When In8As7P [F-43m] is calculated with r2SCAN+rVV10, the average phonon frequency is 154 cm-1, the equivalent Debye temperature for the first phonon frequency moment is 296 K, the width of the largest phonon bandgap is 67 cm-1, the energy of zero-point lattice vibrations is 28.7 meV/atom and the c<sub>V</sub>(298 K) is 0.256 J/g·K.
We ran r2SCAN+rVV10 on Ba<sub>3</sub>V<sub>2</sub>S<sub>7</sub> [#173] and found that its average vibrational frequency of the barium atoms is 84 cm-1, its average vibrational frequency of the vanadium atoms is 260 cm-1 and its average vibrational frequency of the sulfur atoms is 219 cm-1.
We ran r2SCAN on BiGaCrO<sub>6</sub> [#102] and found that its average vibrational frequency of the bismuth atoms is 150 cm-1, its average vibrational frequency of the gallium atoms is 215 cm-1, its average vibrational frequency of the chromium atoms is 317 cm-1 and its average vibrational frequency of the oxygen atoms is 438 cm-1.
When SrNiP2O7 [P21/c] is calculated with r2SCAN+U, the average vibrational frequency of the strontium atoms is 131 cm-1, the average vibrational frequency of the nickel atoms is 213 cm-1, the average vibrational frequency of the phosphorus atoms is 644 cm-1 and the average vibrational frequency of the oxygen atoms is 521 cm-1.
When Mg<sub>6</sub>PdO<sub>8</sub> [#225] is calculated with r2SCAN, the average vibrational frequency of the magnesium atoms is 335 cm-1, the average vibrational frequency of the palladium atoms is 286 cm-1 and the average vibrational frequency of the oxygen atoms is 461 cm-1.
When CaIn2TiO6 [R3] is calculated with r2SCAN, the average vibrational frequency of the calcium atoms is 241 cm-1, the average vibrational frequency of the indium atoms is 167 cm-1, the average vibrational frequency of the titanium atoms is 301 cm-1 and the average vibrational frequency of the oxygen atoms is 417 cm-1.
We ran r2SCAN on CdSc2S4 [Fd-3m] and found that its average vibrational frequency of the cadmium atoms is 102 cm-1, its average vibrational frequency of the scandium atoms is 206 cm-1 and its average vibrational frequency of the sulfur atoms is 241 cm-1.
When brown phase BaNd<sub>2</sub>CuO<sub>5</sub> is calculated with r2SCAN, the average vibrational frequency of the barium atoms is 95 cm-1, the average vibrational frequency of the neodymium atoms is 149 cm-1, the average vibrational frequency of the copper atoms is 232 cm-1 and the average vibrational frequency of the oxygen atoms is 357 cm-1.